Calculated properties

AlAs (No. 216), sheared along [11̄0] on (110), cell otherwise free to relax
functional: RPBE
remark: not checked against measurements; another distortion may set in much earlier
engineering shear strain γ at the ideal shear strength: 42 %

HfSi₂ (No. 63), C49, cell axes c < a < b, shear loading in the (100)[001] system with the other stress components held at zero
functional: PBEsol
remark: not checked against measurements; in r2SCAN an instability sets in before the peak
engineering shear strain γ at the ideal shear strength: 24.5 %

TiN (No. 225), sheared along [11̄0] on (111), cell otherwise free to relax
functional: r2SCAN
remark: not checked against measurements; in r2SCAN an instability sets in before the peak
engineering shear strain γ at the ideal shear strength: 24.5 %

ZrN (No. 225), sheared along [1̄1̄2] on (111), cell otherwise free to relax
functional: r2SCAN
remark: not checked against measurements; in r2SCAN an instability sets in before the peak
engineering shear strain γ at the ideal shear strength: 22.8 %

MoSi2 (P6222), C40 structure, in shear on (0001) along [01-10], other stresses relaxed
functional: PBEsol
remark: not checked against measurements; treated as a metal, though r2SCAN gives it a small gap
engineering shear strain γ at the ideal shear strength: 21 %

Si₂N₂O (No. 36), sinoite structure, axes c < b < a, shear on (001) along [010], other stresses relaxed
functional: PBEsol
remark: not checked against measurements
engineering shear strain γ at the ideal shear strength: 21 %